First-principles data

Compound & Case & Theory & Mean Sn–host bond length ⟨d⟩ at a site in the outermost atomic layer [Å] & Mean Sn–host bond length d_avg at a site in the second atomic layer [Å] & Average bond length between Sn in the third atomic layer and its host neighbors [Å] & Average bond length between Sn and its host neighbors in the fourth atomic layer [Å] & Average Sn bond length to host neighbours, 5th atomic layer [Å] \\
\hline
adsorbate-free GaN(11-20) & neutral Sn atom on Ga's site, 1.14 nm² cell & r²SCAN+rVV10 & 2.10 & 2.05 & 2.05 & 2.05 & 2.05 \\